Calculated properties

HSE06+D3 gives a 2D sheet of NbS₂Br₂ [C2/m] (2 layers) a cleavage energy of 0.20 J/m².
rVV10 gives a 2D sheet of Nb₂WMo₂S₁₀ [Cm] (1 layer) a cleavage energy of 0.49 J/m².
PET-OMat-S+D3(BJ) (machine-learned potential) predicts that a sheet of BiSbSe2Te [R3m] (2 layers) has a cleavage energy of 0.37 J/m².
vdW-DF predicts that a 2D sheet of ScTaS₄ [P2/m] (2 layers) has a cleavage energy of 0.34 J/m².
optB88-vdW gives a 2D sheet of HfTaS₂Se₂ [Cm] (2 layers) a cleavage energy of 0.48 J/m².
HSE06+D3 predicts that a 2D sheet of Mo₂S₃Se [Pmc2₁] (2 layers) has a cleavage energy of 0.38 J/m².
optPBE-vdW predicts that a 2D sheet of ZnSnO₃ [R3m] (2 layers) has a cleavage energy of 0.46 J/m².
rVV10 gives a 2D sheet of LaAt₃ [Cmcm] (2 layers) a cleavage energy of 0.33 J/m².
r²SCAN+D3(BJ) gives a 2D sheet of TeSe₂ [C2] (3 layers) a cleavage energy of 0.39 J/m².
MACE-MPA-0+D3(BJ) (machine-learned potential) predicts that a 2D sheet of InAlCl₆ [C2] (1 layer) has a cleavage energy of 0.20 J/m².
r²SCAN+D3(BJ) gives a 2D sheet of Sn₂Se₃Te [Pmn2₁] (1 layer) a cleavage energy of 0.30 J/m².
r²SCAN+D3(BJ) gives a sheet of ZrTeHI [R3m] (1 layer) a cleavage energy of 0.38 J/m².